First-principles data

- bare TiN (100) substrate, Ti atom (bonded to 4 F, and to N of the surface) of intact adsorbed TiF4, θ = 0.86 nm⁻²: RPBE ΔSCF on r2SCAN+rVV10 geometries (remark: its lab check passed, but had no case like this; less sure for a transition metal in a compound) Ti 2p3/2 CLS relative to the substrate component 0.65 eV
- hydroxylated anatase TiO₂(001) at a terminal OH coverage of 4.7 nm⁻², surface Ti atom (bonded to 5 O, and to O of the adsorbate; 1.6 Å below the adsorbate-free surface's top heavy atom; Ti-O 1.69 to 2.60 Å, Ti-adsorbate O 2.02 Å) beside the adsorbed product of the step OH* + MeSO3H → O3SMe* + H2O, θ = 0.78 nm⁻²: PBEsol ΔSCF on r2SCAN+rVV10 geometries (remark: its lab check passed, but had no case like this; the real surface's full reconstruction is left out; the product may have lower forms; less sure for a transition metal in a compound) Ti 2p3/2 CLS relative to the substrate component -0.31 eV